SrCuO₂ (space group Cmcm)
functional: r2SCAN
formation energy: -1.94 eV atom⁻¹

Li₁₃Si₃ (space group C2/m)
functional: PBE
formation energy: -0.20 eV atom⁻¹

Li3MgBi2 (space group I-42d)
functional: r2SCAN
formation energy: -0.47 eV atom⁻¹

BiP₈Cl₃ (space group Cm)
functional: r²SCAN+rVV10
formation energy: -0.31 eV atom⁻¹

SrCaFe₂O₆ (space group R32)
functional: r²SCAN+U
formation energy: -2.22 eV atom⁻¹

gadolinium orthoborate (GdBO₃) (space group P1̄)
functional: r2SCAN
formation energy: -3.29 eV atom⁻¹

Cu₅AuSi (space group R3̄m)
functional: r2SCAN
formation energy: 0.10 eV atom⁻¹

Ba3Au2As2 (space group Immm)
functional: PBE
formation energy: -0.93 eV atom⁻¹

CdCl2-type cobaltous chloride
functional: r²SCAN+rVV10
formation energy: -1.07 eV atom⁻¹
measured: formation enthalpy -313 kJ/mol (CdCl2 type)

Tl₂Mn₃Br₈ (space group R3̄m)
functional: r²SCAN+U+rVV10
formation energy: -1.13 eV atom⁻¹

LiMn3O3F (space group Amm2)
functional: r²SCAN+U
formation energy: -2.17 eV atom⁻¹

SnMoF5 (space group C2/c)
functional: r²SCAN+U
formation energy: -2.61 eV atom⁻¹